{"compound": "N replacing O near the interface of an amorphous HfO2 layer on amorphous InGaZn4O7", "system": "within non-crystalline InGaZn4O7, 2.7 Å from interface no. 1", "method": "TASK", "remark": "one site in one model; shallow levels aren't counted; includes a wider rearrangement of the stack", "lowest-formation-energy charge state with the Fermi level at the valence band edge of amorphous InGaZn4O7 [e]": 3, "charge state of lowest formation energy at the conduction band minimum of amorphous InGaZn4O7 [e]": -1}
{"compound": "missing O atom near the interface of amorphous Al2O3 with amorphous InGaZn4O7", "system": "a-InGaZn4O7 side, 2.6 Å from interface 2, site with 3 In nearest neighbors", "method": "HISS", "remark": "one site in one model; shallow levels aren't counted; a lower structure may be missing", "lowest-formation-energy charge state with the Fermi level at the valence band edge of amorphous InGaZn4O7 [e]": 2, "charge state of lowest formation energy at the conduction band minimum of amorphous InGaZn4O7 [e]": 0.00}